DFT results

GGA-PBE gives VO2 (P42/mnm) (on the lattice of SnO2) a density of states within about 0.2 eV of the Fermi level of 1.086 states/eV per atom, a spin polarisation near the Fermi level of 100 %, an elastic constant C11 of 40.75 GPa, an elastic constant C12 of -61.89 GPa, an elastic constant C13 of 74.57 GPa and an elastic constant C33 of 148.3 GPa.

TPSS predicts that PtSSe (P-6m2) has a density of states within about 0.2 eV of the Fermi level of 0.566 states/eV per atom.

GGA-PBEsol predicts that Ni2GeSi (Pmm2) (+2% uniaxial strain along [100]) has a density of states within about 0.2 eV of the Fermi level of 0.321 states/eV per atom and a mean Fermi velocity of 5.719 10⁵ m/s.

GGA-PBEsol gives CoNiAl2 (P2/m) a density of states within about 0.2 eV of the Fermi level of 0.721 states/eV per atom, a mean Fermi velocity of 3.354 10⁵ m/s, a spin polarisation near the Fermi level of -30.95 % and a largest spin moment on one atom of 0.583 μB.

GGA-PBE predicts that Fe5Co2PdNi2 (P4/mmm) (at 6 GPa) has a density of states within about 0.2 eV of the Fermi level of 1.122 states/eV per atom, a spin polarisation near the Fermi level of -73.54 % and a largest spin moment on one atom of 2.845 μB.

GGA-PBE predicts that FeB-type TiSi (Pnma) (+3.6% biaxial strain in the (001) plane) (remark: doubtful) has a density of states within about 0.2 eV of the Fermi level of 0.331 states/eV per atom.

GGA-PBE gives WC-type NbN (+1.5% biaxial strain in the (11-20) plane, other dimensions held) a density of states within about 0.2 eV of the Fermi level of 0.103 states/eV per atom, an energy relative to the unstrained cell of 11.41 meV/atom and a mean in-plane stress, positive in tension of 11.13 GPa.

GGA-PBE predicts that MnNi2Ge2 (Cmcm) (remark: doubtful) has a density of states within about 0.2 eV of the Fermi level of 1.409 states/eV per atom.

GGA-PBEsol gives LiCuIn2 (F-43m) a density of states within about 0.2 eV of the Fermi level of 0.271 states/eV per atom.

GGA-PBEsol predicts that SrAg2Al2 (I4/mmm) (on the lattice of SrAg2Sn2) has a density of states within about 0.2 eV of the Fermi level of 0.587 states/eV per atom.

LDA predicts that NiCu7 (Cmmm) (at 12 GPa) has a density of states within about 0.2 eV of the Fermi level of 0.358 states/eV per atom.

LDA gives TiNbCo4 (F-43m) a density of states within about 0.2 eV of the Fermi level of 1.525 states/eV per atom and a largest spin moment on one atom of 0.000 μB.

GGA-PBE gives FeCoPdCu (Pmmm) (+3% biaxial strain in the (001) plane) a density of states within about 0.2 eV of the Fermi level of 0.862 states/eV per atom, a mean Fermi velocity of 2.902 10⁵ m/s, a spin polarisation near the Fermi level of -62.36 % and a largest spin moment on one atom of 2.973 μB.

GGA-PBEsol gives NaCl-type YSe (+1.2% biaxial strain in the (001) plane) a density of states within about 0.2 eV of the Fermi level of 0.502 states/eV per atom, a mean Fermi velocity of 8.272 10⁵ m/s, an energy relative to the unstrained cell of 4.392 meV/atom and a mean in-plane stress, positive in tension of 2.547 GPa.

GGA-PBE gives Rh6GeSi (P4/mmm) a density of states within about 0.2 eV of the Fermi level of 1.160 states/eV per atom.

r²SCAN predicts that TiNbMo2 (Imm2) (+1.6% uniaxial strain along [100]) has a density of states within about 0.2 eV of the Fermi level of 0.823 states/eV per atom, a mean Fermi velocity of 4.268 10⁵ m/s, an energy relative to the unstrained cell of 2.672 meV/atom and a uniaxial stress, positive in tension of 3.585 GPa.

SCAN gives RuPtNiAl3 (P4mm) a density of states within about 0.2 eV of the Fermi level of 0.268 states/eV per atom.

vdW-DF-cx gives LaNiAl2 (Cmmm) a density of states within about 0.2 eV of the Fermi level of 0.780 states/eV per atom.

GGA-PBEsol gives TiYAl2O6 (R32) a density of states within about 0.2 eV of the Fermi level of 0.282 states/eV per atom, a spin polarisation near the Fermi level of 100 % and a largest spin moment on one atom of 0.917 μB.

SCAN predicts that Ta2Nb2C2TeS (Pmm2) has a density of states within about 0.2 eV of the Fermi level of 0.342 states/eV per atom.

GGA-PBE gives Mn6In2CN (P4/mmm) a density of states within about 0.2 eV of the Fermi level of 0.811 states/eV per atom, a spin polarisation near the Fermi level of -21.16 % and a largest spin moment on one atom of 1.509 μB.

SCAN predicts that Ca3Hf3Cd2C2 (P-4m2) has a density of states within about 0.2 eV of the Fermi level of 0.806 states/eV per atom.

GGA-PBEsol gives Mo3NbN4 (Cmmm) a density of states within about 0.2 eV of the Fermi level of 0.615 states/eV per atom.

PW91 predicts that cubic Laves phase ZrW2 (-2.4% biaxial strain in the (001) plane) has a density of states within about 0.2 eV of the Fermi level of 0.474 states/eV per atom, an energy relative to the unstrained cell of 22.13 meV/atom and a mean in-plane stress, positive in tension of -8.036 GPa.

GGA-PBE gives WC-type MoC a density of states within about 0.2 eV of the Fermi level of 0.215 states/eV per atom and a mean Fermi velocity of 5.524 10⁵ m/s.

rSCAN gives AlB2-type YSi2 (+2% biaxial strain in the (0001) plane) a density of states within about 0.2 eV of the Fermi level of 0.585 states/eV per atom, an energy relative to the unstrained cell of 8.031 meV/atom and a mean in-plane stress, positive in tension of 3.560 GPa.

r2SCAN+SOC predicts that InBNSb (P3m1) (-1.2% biaxial strain in the (0001) plane) has a density of states within about 0.2 eV of the Fermi level of 0.111 states/eV per atom.

rVV10+SOC gives ThAu (Cmcm) (+1.5% biaxial strain in the (001) plane, other dimensions held) a density of states within about 0.2 eV of the Fermi level of 1.134 states/eV per atom and a mean Fermi velocity of 2.880 10⁵ m/s.

GGA-PBEsol predicts that Hf4Sn3 (P6/mmm) has a density of states within about 0.2 eV of the Fermi level of 0.570 states/eV per atom.

GGA-PBEsol predicts that MgZnP2C2 (Pmm2) (remark: doubtful) has a density of states within about 0.2 eV of the Fermi level of 0.245 states/eV per atom.

LDA predicts that Ni3Ga (Pm-3m) has a density of states within about 0.2 eV of the Fermi level of 1.103 states/eV per atom, a mean Fermi velocity of 2.197 10⁵ m/s, a spin polarisation near the Fermi level of -18.66 % and a largest spin moment on one atom of 0.177 μB.

LAK gives Ca2CoAg (P4/mmm) a density of states within about 0.2 eV of the Fermi level of 0.645 states/eV per atom, a mean Fermi velocity of 2.557 10⁵ m/s, a spin polarisation near the Fermi level of -64.67 % and a largest spin moment on one atom of 1.658 μB.